Simulation summary

rev-vdW-DF2//r2SCAN+rVV10 gives SiH(NMe2)3 adsorbed on bare Ge(100), with buckled dimers (p(2×2)) (molecular adsorption, coverage 0.78 nm⁻²) (remark: the same calculation in r2SCAN+rVV10 missed its lab check) an electronic adsorption energy ΔE_ads, exothermic negative of -1.24 eV. ωB97M-V/SMD//B3LYP-D4 predicts that the first transition structure in the reaction where HCl cleaves the Si–N bond of Si(NHSiH3)2(OH)–NHSiH3 (a molecular model of silicon nitride) in water (3 further explicit waters, etchant at 1 mol/L, its parts already together, associative path; at this point: Si-Cl forms) has a Si-N Wiberg bond order (bond to the leaving group) of 0.50, a net atomic charge of the silicon centre from intrinsic atomic orbitals of 1.72 e, a partial charge on the leaving nitrogen from intrinsic atomic orbital analysis of -0.94 e and a Wiberg bond index (WBI) for the incipient Si–Cl bond of 0.27. rev-vdW-DF2//r2SCAN+rVV10 predicts that the reaction Sn* + 4 F* + 3 Hacac(g) → Sn vacancy + SnF(acac)3(g) + 3 HF(g) at a top Sn atom (originally bonded to 5 O and 1 F) on fluorinated (110)-oriented rutile SnO2 with a surface fluorine concentration of 9.3 atoms nm⁻² (1.29 nm^2 surface supercell) (remark: r2SCAN+rVV10 missed its lab check on which materials etch; sensitive to the slab's thickness) has an overall reaction energy, normalised to the number of atoms removed of 4.66 eV. r2SCAN-D4//ωB97X-D3(BJ) predicts that gaseous SiEtF3 (name: ethyltrifluorosilane) (remark: not checked against measurements) has an IP_vert of 11.54 eV and an adiabatic ionization energy of 10.47 eV. transition-state theory on ωB97M-V//r2SCAN+rVV10 predicts that HfCl4 adsorbed on a full inhibitor layer of aniline (bound by aniline → C6H6N* + H*; 1.4 per nm²) on amorphous SiO2 dried to 1.4 free OH per nm², with strained Si atoms exposed (simulation cell cross-section 1.45 nm²) (remark: not checked against measurements; one patch of a glass that a learned potential made; the slab has a lower form; with estimated vibrations) has a molecular desorption activation energy from the local Arrhenius slope at 250 °C of 1.36 eV, a log10 of the first-order rate constant for molecular desorption in s⁻¹ at 150 °C of 1.8, a log10 of the first-order rate constant for molecular desorption in s⁻¹ at 250 °C of 4.9 and a log10 of the first-order rate constant for molecular desorption in s⁻¹ at 350 °C of 7.0. optB88-vdW//rev-vdW-DF2 gives the reaction CH3C(O)CHC(CH2)O* → CH3CCHC(CH2)O* + O* on Al-terminated θ-CuAl2(001) (remark: not checked against measurements) a reaction energy for separately adsorbed reactants and products of -1.18 eV. GGA-PBEsol gives a cluster of 5 Sn atoms on adsorbate-free Si(100) in the p(2×2) buckled-dimer reconstruction (most favorable adsorption geometry found, cluster unreacted with the surface) (remark: the same calculation in r2SCAN+rVV10 missed its lab check; may include a change of the surface itself; the flat form isn't level) an energy gain per atom on clustering of isolated adatoms (positive if clustering is favourable) of 0.40 eV and a dissociation energy for loss of one atom as an isolated adatom of 0.91 eV. HSE gives substitutional H on the S site in freestanding 1T-PtS2 monolayer (remark: such sites, shapes and spins missed their lab check) a minimum H–Pt distance for defect charge -1 of 1.56 Å and a Bader partial charge on the H atom, cell charge -1 of -0.03 e. HSE06 on r2SCAN geometries predicts that an O atom (bonded to 1 In, 1 Ga and 1 Zn at 1.88 to 2.22 Å) in amorphous InGaZnO4 of low density (5.24 g/cm³) (defect-free, quenched sample 1) (remark: such values missed their lab check; a learned potential made the glass; the sign means little, as η is near 1) has a C_Q(¹⁷O) of -5.49 MHz. DD-PBE0 on HSE06 geometries predicts that a Fe substitutional on Si (FeSi) in sinoite (Si2N2O) (charge -1, spin 5/2, about C1 symmetry, nucleus: Fe with 1 O at 1.82 Å and 3 N at 1.89 to 1.91 Å, part of the defect and with the most spin) (remark: transition-metal guests' couplings missed their lab check; the orbital term is left out, and may be large) has a ⁵⁷Fe isotropic HFC constant of -17.5 MHz and an axial component T of the ⁵⁷Fe hyperfine tensor (A∥ = a_iso + 2T) of -0.14 MHz. r2SCAN+rVV10+SOC predicts that vanadium on Zr's site in free-standing monolayer 1T-ZrS2 (remark: such values missed their lab check) has a (0/-) CTL above the VBM of 0.71 eV, a (0/-) CTL below the CBM of 0.78 eV, a vacuum-referenced (0/-1) charge transition level of -6.05 eV, a (-/2-) CTL above the VBM of 1.71 eV, a (-/2-) CTL below the CBM of -0.21 eV and a vacuum-referenced (-1/-2) charge transition level of -5.05 eV. r2SCAN + a Boltzmann size-effect model gives Al5W (P6322) ((0001)-oriented single crystal, current direction [11-20], completely diffuse boundary scattering at the surfaces) (remark: not checked against measurements; its bulk resistivity comes from a calculation that missed its lab check) a 295 K resistivity of a square nanowire, 5 nm × 5 nm cross-section of 48.8 μΩ·cm, a 295 K resistivity of a square nanowire, 10 nm × 10 nm cross-section of 29.9 μΩ·cm and a 295 K resistivity of a square nanowire, 20 nm × 20 nm cross-section of 20.0 μΩ·cm. ωB97X-D3(BJ) gives gaseous AlCl3(NMe3)⁺ (doublet, in loosely held pieces, cation of: trichloro(trimethylamine)aluminium) a vibrational zero-point energy of 3.407 eV. rev-vdW-DF2 on r2SCAN+rVV10 geometries predicts that isolated Mn atom on a suspended pristine 1T-SnS2 monolayer (remark: not checked against measurements; assumes that the spin changes freely) has an energy barrier for passing through the monolayer from the landing site of 2.32 eV. r2SCAN+rVV10 gives polar Pca2₁ Hf0.5Zr0.5O2 with cation-site fractions of 12.5% Lu and 12.5% Nb (0 GPa, Hf12Zr12Lu4Nb4O64 quasirandom supercell, single configuration) a Z*(Lu), mean of 3.92 e, a Z*(Hf), mean of 5.29 e, a Z*(Zr), mean of 5.38 e, a Z*(Nb), mean of 6.24 e and a Z*(O), mean of -2.64 e. transition-state theory on optB88-vdW//r2SCAN+rVV10 predicts that the reaction [C6H5N]H* + AlEt3 → [C6H5N]AlEt2* + C2H6 (AlEt3 = triethylaluminium) at a full inhibitor layer of aniline (bound by aniline → C6H6N* + ½ H2; 2.6 per nm²) on bare (110) face of molybdenum (1.54 nm² slab cell, gas phase at 10 Pa) (remark: not checked against measurements; with estimated vibrations) has an Arrhenius activation energy for reaction from the adsorbed state (250 °C) of 1.19 eV, a base-10 logarithm of the unimolecular rate constant from the adsorbed state in s⁻¹ at 250 °C of 1.6, a common logarithm of the rate coefficient for the reverse process (per second) at 250 °C of -2.1, a −kB d ln k_des/d(1/T) of the gaseous product at 250 °C of 0.39 eV, a log10 k_des (k_des in s⁻¹) for the gaseous product at 250 °C of 11.5 and a log10 of the reaction probability at 250 °C of -6.7.